Simulation summary

According to DFT (PBEsol), a V<sub>K</sub><sup>0</sup> center in KNa<sub>2</sub>PO<sub>3</sub>S (Cm) (simulation box of 32 atoms) has a net spin magnetic moment per cell of 1 μ_B and a maximum local spin moment of 0.130 μ_B.